Simulation summary

According to r2SCAN+rVV10, initially bare wurtzite-structure ZnO(10-10) in which each of 1.5 O per nm² has been replaced by 2 Br (periodic surface cell, 1.34 nm² in area) (remark: from a provisional projection) has a mean Br-Zn ICOHP for added Br bonded to 2 Zn of -1.66 eV and an ICOBI bond index of the Br–Zn bonds, averaged over added Br with Zn coordination number 2 of 0.30.